Task: estimate the r²SCAN result for hcp Ru (112̄4)[11̄00] symmetric tilt grain boundary containing Zr (solute swapped for a Ru atom 2.6 Å from the plane of the boundary, one per 0.65 nm² of boundary area) (remark: this method missed its lab check).
Answer: energy change on moving the solute from a substitutional site in bulk Ru to the segregation site 0.05 eV

Task: estimate the PBEsol result for F at the coincidence interface of Ru(0001) with N-terminated TiN(111) (one solute atom per 1.01 nm², matched at 16:13 surface cells, rotated by 13.9°, TiN strained by 0.3% and 0.3%) (remark: not checked against measurements; an idealized interface, with no sites tried inside the TiN).
Answer: segregation energy at the most stable site, relative to a substitutional site in bulk Ru (negative = favorable segregation) -2.30 eV